DFT results

According to harmonic transition-state theory on optB88-vdW//rev-vdW-DF2, SiH3* dissociation into SiH2* + H* on ScSi(010) (Sc/Si termination, c < a < b setting) (remark: the same calculation in rev-vdW-DF2 missed its lab check on barriers; the program warned about an electronic state) has a lg(k_rev/s⁻¹) at 300 °C, site-normalised, unit coverages of 9.1. At the harmonic transition-state theory on RPBE//rev-vdW-DF2 level, the reaction CHCHCCHC* → CHCCCHC* + H* on Si-terminated C49-TiSi2(021) (axes a < c < b) (remark: the surface itself rearranges; the saddle has no imaginary mode on a rigid slab) shows a lg(k_rev/s⁻¹) at 300 °C, site-normalised, unit coverages of 3.3. According to harmonic transition-state theory on RPBE//rev-vdW-DF2, the conversion of the adsorbed aluminum complex Al(acac)Cl2 to AlCl2* and acac* on RhAl(110) terminated by a plane of aluminum and rhodium atoms (acac: acetylacetonate) (remark: DFT didn't follow the whole path) has a lg(k_rev/s⁻¹) at 300 °C, site-normalised, unit coverages of 9.7 and a log10 of the reactive uptake coefficient per gas-surface collision at T = 300 °C of -17.8. According to harmonic transition-state theory on rev-vdW-DF2, the reaction CH3* → CH2* + H* on Al-terminated RuAl(100) precovered with 7.4 CH3 per nm² (A = 1.07 nm²) (remark: this method missed its lab check on clean surfaces' barriers) has a lg(k_rev/s⁻¹) at 300 °C, site-normalised, unit coverages of 3.8. According to harmonic transition-state theory on rev-vdW-DF2, the reaction Rh(cyclo[CH2CHCHCHCHCH])(MeCp)* → Rh(MeCp)* + cyclo[CH2CHCHCHCHCH]* on Rh(211) (remark: this method missed its lab check on barriers) has a lg(k_rev/s⁻¹) at 300 °C, site-normalised, unit coverages of 6.2. According to harmonic transition-state theory on rev-vdW-DF2, the reaction AlBrI3* → AlBrI2* + I* on Al-terminated Al3Ta(110) (remark: this method missed its lab check on barriers; an earlier saddle may be higher) has a lg(k_rev/s⁻¹) at 300 °C, site-normalised, unit coverages of 5.6. At the harmonic transition-state theory on optB88-vdW//rev-vdW-DF2 level, the reaction Ru(C2H5)Cp(CO)2* → Ru(cyclo[CCHCHCHCH])(C2H5)(CO)2* + H* on Ru(10-11) (remark: the same calculation in rev-vdW-DF2 missed its lab check on barriers; a ligand is bound by another atom than usual; a pose with a barely broken bond is lower) shows a lg(k_rev/s⁻¹) at 300 °C, site-normalised, unit coverages of -2.5. At the harmonic transition-state theory on optB88-vdW//rev-vdW-DF2 level, the reaction BC* → B* + C* on Ru/Si-terminated CsCl-type RuSi(110) (remark: the same calculation in rev-vdW-DF2 missed its lab check on barriers) shows a lg(k_rev/s⁻¹) at 300 °C, site-normalised, unit coverages of 7.7. At the harmonic transition-state theory on r2SCAN+rVV10//rev-vdW-DF2 level, the reaction chain-C6* → CCCCC* + C* on Al/Sc-terminated Al3Sc(111) (chain-C6: a chain of bare carbon atoms) (remark: the same calculation in rev-vdW-DF2 missed its lab check on barriers; an adsorbed atom has sunk below the surface; the surface itself rearranges) shows a lg(k_rev/s⁻¹) at 300 °C, site-normalised, unit coverages of -3.7. At the harmonic transition-state theory on optB88-vdW//rev-vdW-DF2 level, the formation of Mo(CO)2* and NH* from Mo(NH)(CO)2* on the Mo/N-terminated (001) facet of β-phase Mo2N (remark: the same calculation in rev-vdW-DF2 missed its lab check on barriers; the surface itself rearranges) shows a lg(k_rev/s⁻¹) at 300 °C, site-normalised, unit coverages of 3.9. According to harmonic transition-state theory on rev-vdW-DF2, WCl6* + Al* → WCl5* + AlCl* on W(110) (remark: this method missed its lab check on barriers; the saddle is mainly another motion than the bond's breaking; further bonds break past the saddle) has a lg(k_rev/s⁻¹) at 300 °C, site-normalised, unit coverages of -20.7. At the harmonic transition-state theory on optB88-vdW//rev-vdW-DF2 level, the splitting of adsorbed SiFI2 into adsorbed SiI2 and one fluorine adatom on the silicon-terminated (10-11) plane of hexagonal MoSi2 (remark: the same calculation in rev-vdW-DF2 missed its lab check on barriers; the surface itself rearranges) shows a lg(k_rev/s⁻¹) at 300 °C, site-normalised, unit coverages of 4.1. According to harmonic transition-state theory on optB88-vdW//rev-vdW-DF2, WCl5* → WCl4* + Cl* on Si-terminated tetragonal WSi2(112) with 14.5 preadsorbed Si atoms/nm² (A = 1.24 nm²) (remark: the same calculation in rev-vdW-DF2 missed its lab check on clean surfaces' barriers; the surface itself rearranges; an adsorbed state may be short-lived; the search may have missed a lower arrangement of the layer) has a lg(k_rev/s⁻¹) at 300 °C, site-normalised, unit coverages of 1.7. At the harmonic transition-state theory on r2SCAN+rVV10//rev-vdW-DF2 level, C2H2(ads) → 2 CH(ads) on Ir(111) with 16.5 preadsorbed Si atoms per nm² (A = 1.03 nm²) (remark: the same calculation in rev-vdW-DF2 missed its lab check on clean surfaces' barriers; the surface itself rearranges; the layer rearranges into a lower form than its reference; the layer has a lower arrangement that the search missed; the layer is metastable) shows a lg(k_rev/s⁻¹) at 300 °C, site-normalised, unit coverages of -15.1. At the harmonic transition-state theory on r2SCAN+rVV10//rev-vdW-DF2 level, the reaction HCl* + O* → OH* + Cl* on Al-terminated γ-TiAl(110) (remark: the same calculation in rev-vdW-DF2 missed its lab check on barriers; a lower minimum than the products' lies just after the saddle; the slab's lower magnetic state isn't used) shows a lg(k_rev/s⁻¹) at 300 °C, site-normalised, unit coverages of 10.0. According to harmonic transition-state theory on r2SCAN+rVV10//rev-vdW-DF2, the reaction NbCl* → Nb* + Cl* on Si-terminated NbSi2(10-12) (remark: the same calculation in rev-vdW-DF2 missed its lab check on barriers; the surface itself rearranges) has a lg(k_rev/s⁻¹) at 300 °C, site-normalised, unit coverages of 6.8.